Calculations on the band of the Si-O stretch of OH bonded to Si (mixed with the motion of the slab's own bonds; 4 modes per cell) at the reacting site before the step O-H* + SiMe3(OMe) → O-SiMe2(OMe)* + CH4 on amorphous SiO2 with 4.1 OH per nm² (1.5 nm² cell) with PBEsol (remark: not checked against measurements; one small patch, and a learned potential made the glass) yield an IR band intensity per simulation cell (electric field along the surface normal) of 200 km/mol.